Crystal; Symmetry; System; Functional; Remark; Result
ZrCl4; P2/c; +2.4% shear strain between [001] and [010]; PET-MAD-S 1.6+D3(BJ) (machine-learned potential); -; "elastic strain energy 0.531 meV atom⁻¹; shear stress τ 0.256 GPa"
BaSrF2Cl2; No. 74; uniaxial strain ε = +1% along [010]; PET-MAD-S 1.6 (machine-learned potential); -; "elastic strain energy 0.359 meV atom⁻¹; axial stress under uniaxial loading (tensile positive) 0.525 GPa"
InGaSeTe; No. 160; biaxial ε∥ = +0.5%, (0001) plane; PBE+D3(BJ); -; "elastic strain energy 0.277 meV atom⁻¹; avg. in-plane stress (+ = tension) 0.359 GPa"
Sc3Ga2N5; No. 12; biaxial ε∥ = -0.75%, (001) plane; MACE-MPA-0+D3(BJ) (machine-learned potential); -; "elastic strain energy 1.600 meV atom⁻¹; avg. in-plane stress (+ = tension) -3.302 GPa"
ScGaN2; No. 166; +1% equibiaxial strain in (10-10), other strain components zero; optB88-vdW; -; "elastic strain energy 3.172 meV atom⁻¹; avg. in-plane stress (+ = tension) 4.662 GPa"
FeNiN; No. 123; biaxial ε∥ = +1.5%, (001) plane; PET-OMat-S (machine-learned potential); -; "elastic strain energy 5.758 meV atom⁻¹; avg. in-plane stress (+ = tension) 6.433 GPa"
Cd2Zn3SeTe4; No. 160; uniaxial strain ε = -0.8% along [1-100]; Stillinger-Weber (force field); -; "elastic strain energy 0.391 meV atom⁻¹; axial stress under uniaxial loading (tensile positive) -0.509 GPa"
β-germanium nitride; -; biaxial ε∥ = +1%, (0001) plane; PET-OMAD-S (machine-learned potential); -; "elastic strain energy 3.061 meV atom⁻¹; avg. in-plane stress (+ = tension) 3.912 GPa"
ε-bismuth oxide; -; biaxial ε∥ = -0.5%, (100) plane; DFT-PBEsol; -; "elastic strain energy 0.353 meV atom⁻¹; avg. in-plane stress (+ = tension) -0.484 GPa"
InScZnO4; No. 160; biaxial ε∥ = +1.6%, (11-20) plane; PET-OMat-S (machine-learned potential); -; "elastic strain energy 4.161 meV atom⁻¹; avg. in-plane stress (+ = tension) 3.193 GPa"
Ca3Mn2O7; Cmc21; +3% uniaxial strain along [001], other dimensions held; PET-OMat-S (machine-learned potential); -; "elastic strain energy 5.838 meV atom⁻¹; axial stress under uniaxial loading (tensile positive) 5.193 GPa"
PbSiP2; No. 160; biaxial ε∥ = -0.8%, (0001) plane; PBE+D3(BJ); -; "elastic strain energy 1.246 meV atom⁻¹; avg. in-plane stress (+ = tension) -0.895 GPa"
BaSrNbTiO6; No. 99; biaxial ε∥ = +2.4%, (001) plane; SevenNet-0 (machine-learned potential); -; "elastic strain energy 13.83 meV atom⁻¹; avg. in-plane stress (+ = tension) 6.674 GPa"
GeSiO4; No. 150; biaxial ε∥ = -1.6%, (0001) plane; CHGNet 0.3.0 (machine-learned potential); -; "elastic strain energy 1.980 meV atom⁻¹; avg. in-plane stress (+ = tension) -1.206 GPa"
NbW2Ge3Si3; No. 107; biaxial ε∥ = -1%, (100) plane; DFT-r2SCAN; doubtful; elastic strain energy 3.316 meV atom⁻¹
CdAl4O7; C2/c; +1.2% uniaxial strain along [100]; DFT-r2SCAN; -; "elastic strain energy 0.666 meV atom⁻¹; axial stress under uniaxial loading (tensile positive) 1.610 GPa"
In2Al4AsPSb4; P3m1; +3.38% shear strain between [1-100] and [11-20]; PBEsol+D3; doubtful: it includes the strain energy of another functional's geometry; elastic strain energy 2.482 meV atom⁻¹
Tl4PbTe3; I4/mcm; +1.5% biaxial strain in the (001) plane; PET-MAD-S 1.6 (machine-learned potential); -; "elastic strain energy 2.383 meV atom⁻¹; avg. in-plane stress (+ = tension) 0.743 GPa"
CdZn2O3; I-4m2; +0.75% biaxial strain in the (001) plane; PET-MAD-S 1.6+D3(BJ) (machine-learned potential); -; "elastic strain energy 0.239 meV atom⁻¹; avg. in-plane stress (+ = tension) 0.411 GPa"
Li2TaNbO6; No. 12; uniaxial strain ε = -2.4% along [100]; DFT-PBEsol; -; "elastic strain energy 4.093 meV atom⁻¹; axial stress under uniaxial loading (tensile positive) -4.226 GPa"
Ge5Si3; No. 156; uniaxial strain ε = -1.2% along [0001]; Tersoff (force field); -; "elastic strain energy 1.565 meV atom⁻¹; axial stress under uniaxial loading (tensile positive) -1.937 GPa"
Ga3PSb2; No. 44; biaxial ε∥ = -2.4%, (010) plane; r2SCAN+rVV10; -; "elastic strain energy 13.70 meV atom⁻¹; avg. in-plane stress (+ = tension) -3.560 GPa"
K2PtC2; No. 164; +1.8% [11-20]/[1-100] shear strain; PET-MAD-S 1.6 (machine-learned potential); -; "elastic strain energy 0.255 meV atom⁻¹; shear stress τ 0.199 GPa"
InAlSb2; No. 31; biaxial ε∥ = +0.75%, (100) plane; DFT-PBEsol; -; "elastic strain energy 1.023 meV atom⁻¹; avg. in-plane stress (+ = tension) 0.692 GPa"
Ga2AlSb3; No. 119; biaxial ε∥ = -3%, (001) plane; MACE-MPA-0 (machine-learned potential); -; "elastic strain energy 11.81 meV atom⁻¹; avg. in-plane stress (+ = tension) -2.149 GPa"
ZrTiN2; R-3m; +2% biaxial strain in the (0001) plane; PET-OMat-S (machine-learned potential); -; "elastic strain energy 10.94 meV atom⁻¹; avg. in-plane stress (+ = tension) 8.011 GPa"
RuCo; No. 8; uniaxial strain ε = -1.5% along [001]; PET-OMat-S (machine-learned potential); -; "elastic strain energy 2.811 meV atom⁻¹; axial stress under uniaxial loading (tensile positive) -5.061 GPa"
TiGeO4; No. 65; biaxial ε∥ = +0.8%, (001) plane; optB88-vdW; -; "elastic strain energy 1.408 meV atom⁻¹; avg. in-plane stress (+ = tension) 2.662 GPa"
Si2GeSn; P-4m2; +2% biaxial strain in the (001) plane; GFN1-xTB (tight binding); -; "elastic strain energy 5.453 meV atom⁻¹; avg. in-plane stress (+ = tension) 1.738 GPa"
InGa3Al2N6; P-4m2; -2.25% biaxial strain in the (110) plane, other dimensions held; PET-OMat-S (machine-learned potential); -; "elastic strain energy 14.80 meV atom⁻¹; avg. in-plane stress (+ = tension) -9.207 GPa"
Al3GaBi4; P-43m; +0.5% biaxial strain in the (001) plane; DFT-PBE; -; "elastic strain energy 0.277 meV atom⁻¹; avg. in-plane stress (+ = tension) 0.275 GPa"
TiWGe; P-62m; -1% biaxial strain in the (11-20) plane; MACE-MPA-0 (machine-learned potential); -; "elastic strain energy 2.879 meV atom⁻¹; avg. in-plane stress (+ = tension) -2.965 GPa"